Within r2SCAN+rVV10, Mg₂ZrBr₆ in P3m1, No. 156 (remark: the crystal is unstable) is found to have an energy required to release solid Br of 1.96 eV atom⁻¹. Within r2SCAN+D4, IrTe₆Br₃ in R3̄c, No. 167 is found to have an energy required to release solid Br of 0.70 eV atom⁻¹ and a first-step mass loss due to Br release of 20.0 %. YSc2Te2Br5 in P-1 was studied in r2SCAN+D4 (remark: the crystal is unstable), where its energy required to release solid Br equals 1.45 eV atom⁻¹. Within r2SCAN+rVV10, CsSnBr₃ in C2/m, No. 12 (remark: the crystal is unstable) is found to have an energy required to release solid Br of 1.29 eV atom⁻¹.